{"compound": "amorphous SiO2 surface bearing 4.1 OH groups per nm²", "system": "Hf(NO3)4 adsorbed on a full inhibitor layer of acetic acid (bound by AcOH + OH* → C2H3O2* + H2O; 3.4 per nm²), 1.45 nm² supercell", "method": "HSE06-D3(BJ)//r2SCAN+rVV10", "remark": "not checked against measurements; one patch of a glass that a learned potential made; the slab has a lower form", "molecular adsorption energy (negative if bound) [eV]": -1.32}